1. tetragonal CoFeN2 in P-4m2, #115, +1.6% equibiaxial strain in (001): SCAN density of states within about 0.2 eV of the Fermi level 0.632 states/eV per atom, mean Fermi velocity 3.235 10⁵ m/s
2. Cd2Bi in P6/mmm: DFT (PBE) lowest optical phonon at the zone centre (negative if imaginary) -38.78 cm⁻¹
3. MnSe2 in Pa-3: DFT (PBEsol) density 7.249 g/cm³, mean distance to the nearest neighbour 2.400 Å, lattice constant a 5.800 Å, mean distance from the Se site to its 4 nearest neighbours 2.441 Å
4. Ge5SSeTe3 in Cm, +1% uniaxial strain along [010]: DFT (PBE) volume 26 Å³/atom
5. trigonal Cu5MgO6 in P3m1, #156: MACE-MPA-0 (machine-learned potential) (remark: without LO-TO splitting) highest zone-center phonon 540 cm-1
6. Sr2HfSnO6 in P4/m, -1% biaxial strain in the (001) plane: DFT (PBEsol) volume 13 Å³/atom
7. monoclinic Mn2O4Sr in C2/c, #15, +1.5% uniaxial deformation along [100]: DFT (PBE) volume 13 Å³/atom
8. monoclinic ordered Hf0.25Ti0.75Si in Pm, #6, +3% equibiaxial strain in (001): DFT (LDA) theoretical band gap 0.0 eV
9. W3MoB8 in P3m1, -0.8% uniaxial strain along [0001]: MACE-MPA-0 (machine-learned potential) volume 9 Å³/atom
10. monoclinic GeNiRu3Si3 in Pm, #6: DFT (PBEsol) mean distance from the Ru site to its 10 nearest neighbours 2.628 Å
11. GeSb4SnTe8, ultrathin sheet, in-plane uniaxial ε = +0.8%, ⊥ shortest lattice translation: PBE+D3(BJ) (remark: doubtful: the k-points may have missed a band edge, or a crossing of bands) ionization potential 4.9 eV
12. orthorhombic Ba4Ni6O16S in Fmm2, #42: PBE+U formation energy -1.8 eV/atom
13. BeO in Fm-3m: DFT (PBE) energy relative to the P42/mnm structure 468.8 meV/atom
14. orthorhombic CoGdNi4 in Cmmm, #65, +1.5% strain along [100], no Poisson relaxation: PET-OMat-S (machine-learned potential) energy relative to the unstrained cell 1.933 meV/atom, uniaxial stress, positive in tension 2.968 GPa
15. Ge3SiO8 in P2/m, +1.6% uniaxial strain along [001]: PBE+D3(BJ) theoretical smallest direct gap 1.797 eV
16. rhombohedral PbTe2Zn in R-3m, #166: DFT (PBE) density of states within about 0.2 eV of the Fermi level 0.173 states/eV per atom, mean Fermi velocity 5.549 10⁵ m/s